First-principles data

Mo(110), with half a layer of O in threefold hollows (2×1), surface Mo atom (bonded to H, O and 10 Mo; 1.2 Å below the adsorbate-free surface's top heavy atom) beside reacted MeSH (split into CH3S (on Mo) and H (on Mo)), coverage 0.89 per nm² by RPBE ΔSCF on r2SCAN+rVV10 geometries (remark: its lab check passed, but had no case like this; other products may be lower) => Mo 3d5/2 BE (vs. E_F, one-point calibration to experiment) 228.03 eV, binding energy offset of the molybdenum 3d5/2 photoemission peak from the substrate's own peak 0.13 eV